First-principles data

[r2SCAN meta-GGA] FeTiAs (P-62m): theoretical density = 7.422 g/cm^3, average distance from each atom to its closest neighbor = 2.440 Å, unit-cell edge length a = 6.121 Å, cell parameter along the c axis = 3.695 Å, average nearest-neighbor distance around As (CN = 9) = 2.496 Å
[r2SCAN meta-GGA] GaNiMnV (F-43m): theoretical density = 8.237 g/cm^3, average distance from each atom to its closest neighbor = 2.485 Å, average nearest-neighbor distance around Mn (CN = 8) = 2.485 Å, average nearest-neighbor distance around Ni (CN = 8) = 2.485 Å
[DFT (PBEsol)] Hg7Cd5S12 (Pm): theoretical density = 6.448 g/cm^3, average distance from each atom to its closest neighbor = 2.534 Å, unit-cell edge length a = 7.176 Å, lattice parameter b = 4.154 Å, cell parameter along the c axis = 20.45 Å, β angle of the conventional unit cell = 96.69 deg
[DFT (PBEsol)] Mn4Al3Zn (Im-3m): theoretical density = 6.106 g/cm^3, average distance from each atom to its closest neighbor = 2.528 Å, unit-cell edge length a = 5.839 Å, average nearest-neighbor distance around Al (CN = 8) = 2.528 Å, average nearest-neighbor distance around Zn (CN = 8) = 2.528 Å